Calculated properties

We ran r2SCAN on Ba3AsPO8 (space group R3m) (+3% uniaxial strain along [0001]) and found that its volume is 15.5 Å³/atom.
When GeSb2Se4 (space group I-4m2) is calculated with SevenNet-l3i5 (machine-learned potential), the volume is 26.7 Å³/atom.